With r2SCAN meta-GGA, we obtain for Co1 Fe3 Ge4 La2 (C222, #21) a density of 7.28 g/cm³, a cohesive energy of 4.67 eV/atom and a states at Fermi level of 0.424 per eV per atom. With r2SCAN meta-GGA, we obtain for ZrMo2O5 (C2/m) a density of 5.87 g/cm³, an energy above competing phases of 159 meV/atom, a cohesive energy of 6.33 eV/atom and a states at Fermi level of 0.23 per eV per atom. Calculations on Mg1 N4 Nb2 (P3, #143) with r2SCAN meta-GGA yield a density of 4.56 g/cm³, an energy above competing phases of 138 meV/atom, a cohesive energy of 5.87 eV/atom and a states at Fermi level of 0.16 per eV per atom. With r2SCAN+U, we obtain for CuVO2 (C2/m) a density of 5.38 g/cm³. Calculations on F1 Rh1 Se3 Sr2 (Pc, #7) with r2SCAN meta-GGA yield a density of 5.34 g/cm³, an energy above competing phases of 75 meV/atom and a cohesive energy of 4.53 eV/atom. Calculations on Cu2 Hg1 O4 Sn2 (Pm, #6) with r2SCAN+rVV10 yield a density of 8.71 g/cm³, an energy above competing phases of 67 meV/atom, a cohesive energy of 4.27 eV/atom and a states at Fermi level of 0.10 per eV per atom. With r2SCAN+rVV10, we obtain for LaYNi2Te5 (C2) a density of 7.16 g/cm³, an energy above competing phases of 78 meV/atom, a cohesive energy of 4.44 eV/atom and a states at Fermi level of 0.30 per eV per atom. Calculations on TaSe (P21/m) with r2SCAN+rVV10 yield a density of 10.60 g/cm³, an energy above competing phases of 24 meV/atom, a cohesive energy of 6.25 eV/atom and a states at Fermi level of 0.39 per eV per atom. Calculations on Co1 Fe3 Li2 Nb2 P4 (P-42m, #111) with r2SCAN meta-GGA yield a density of 5.83 g/cm³, an energy above competing phases of 55 meV/atom, a cohesive energy of 4.68 eV/atom and a states at Fermi level of 0.46 per eV per atom. With r2SCAN meta-GGA, we obtain for Cr1 Nb1 Pt5 (Amm2, #38) a density of 17.50 g/cm³, an energy above competing phases of 14 meV/atom, a cohesive energy of 6.05 eV/atom and a states at Fermi level of 0.53 per eV per atom. With r2SCAN meta-GGA, we obtain for Zr2TiBi (I4/mcm) a density of 8.21 g/cm³, an energy above competing phases of 5 meV/atom, a cohesive energy of 4.90 eV/atom and a states at Fermi level of 0.66 per eV per atom. Calculations on ordered Ba0.6Ca0.4O (C2/m, #12) with r2SCAN meta-GGA yield a density of 5.32 g/cm³, an energy above competing phases of 44 meV/atom and a cohesive energy of 5.35 eV/atom.